{"compound": "Ba₂Ta₂O₇", "space_group": "Cmcm", "method": "DFT-r2SCAN", "calculated band gap [eV]": 3.46}
{"compound": "Cs₂CaGeO₄", "space_group": "I-4", "method": "DFT-r2SCAN", "net moment [μB/atom]": 0.00}
{"compound": "Li₂Hf₆Os₅Cu₂Sb₆(10-2)", "space_group": "C2", "method": "DFT-r2SCAN", "surface energy [J/m2]": 1.55}
{"compound": "MgAlO(BO3)", "space_group": "Pnma", "method": "DFT-r2SCAN", "energy of formation [eV/atom]": -3.01}
{"compound": "Mg11InSe8S4", "space_group": "P1", "system": "(01-1) surface", "method": "DFT-r2SCAN", "remark": "may be polar", "surface energy [J/m2]": 0.63}
{"compound": "Cu₃Al₂(110)", "space_group": "I4/mmm", "method": "DFT-r2SCAN", "surface energy [J/m2]": 1.12}
{"compound": "Zr₃Sb", "space_group": "P4/mmm", "system": "without spin polarization", "method": "DFT-r2SCAN", "volume [Å³/atom]": 22.9}
{"compound": "CaNi₄B(11-23)", "space_group": "P6/mmm", "system": "without spin polarization", "method": "DFT-PBEsol", "surface energy [J/m2]": 2.10}
{"compound": "In₃Se₄S", "space_group": "Cm", "method": "r2SCAN+rVV10", "density [g/cm³]": 5.33, "energy above competing phases [meV/atom]": 65, "cohesive energy [eV/atom]": 3.32, "states at Fermi level [per eV per atom]": 0.36}
{"compound": "WTeO₆", "space_group": "P2₁/c", "method": "r2SCAN+U", "bulk modulus [GPa]": 87}
{"compound": "titanium triselenide (TiSe₃)", "space_group": "P2₁/m", "method": "DFT-HSE06", "calculated band gap [eV]": 0.51}
{"compound": "NaLiTlMgSbSe₄", "space_group": "P6₃mc", "method": "G0W0@r2SCAN (with r2SCAN's spin-orbit coupling added)", "calculated least direct gap by G0W0 with spin-orbit coupling [eV]": 1.25, "calculated excess of the least direct gap over the band gap by G0W0 with spin-orbit coupling [eV]": 0.05}
{"compound": "Ti₃Se₂S₂(101)", "space_group": "C2/m", "method": "RPBE", "adsorption energy of N by RPBE [eV]": 0.71}
{"compound": "GeSi19C20", "space_group": "Pm", "system": "(010) surface, against: TiO2", "method": "band alignment (HSE06, as a correction to r2SCAN+rVV10)", "barrier for electrons from rutile TiO2 by HSE06 [eV]": 1.83, "barrier for holes from rutile TiO2 by HSE06 [eV]": -2.15, "limiting barrier from rutile TiO2 by HSE06 [eV]": -2.15}
{"compound": "Ni₂Pt", "space_group": "P2/m", "method": "DFT-r2SCAN", "net moment [μB/atom]": 0.70}
{"compound": "Ti₆Ru₆OsAl(331)", "space_group": "C2/m", "method": "DFT-r2SCAN", "work function [eV]": 3.87}
{"compound": "tungsten(IV) telluride (WTe₂)", "space_group": "C2/m", "method": "r2SCAN+rVV10", "volume [Å³/atom]": 26.4}
{"compound": "chalcopyrite lithium indium disulfide", "method": "r2SCAN+rVV10", "energy of formation [eV/atom]": -1.12}
{"compound": "Ca₃Ti₅O₁₂", "space_group": "R-3c", "method": "r2SCAN+U", "remark": "the magnetic order is undecided", "largest atomic moment [μB]": 0.69, "magnetisation [T]": 0.00, "lead of parallel spins over the best other order [meV per magnetic atom]": -1}
{"compound": "zirconium(III) bromide (ZrBr₃)", "space_group": "Fddd", "method": "r2SCAN+rVV10", "net moment [μB/atom]": 0.00}
{"compound": "Ni₂Nb₉S₆(10-10)", "space_group": "P-62m", "system": "without spin polarization", "method": "r2SCAN+rVV10", "surface energy [J/m2]": 1.36}
{"compound": "stannite Cu₂HgSiTe₄(103)", "space_group": "I-42m", "method": "r2SCAN+rVV10", "surface energy [J/m2]": 0.53}
{"compound": "Ba₂₄CuSb₇(BO₃)₈", "space_group": "P-3m1", "method": "HSEsol", "net moment [μB/atom]": 0.01}
{"compound": "ordered ZnSe₀.₇₅S₀.₂₅", "space_group": "R3m", "system": "point defect V_Zn×, under zinc-rich conditions", "method": "DFT-r2SCAN", "defect formation energy [eV]": 3.63}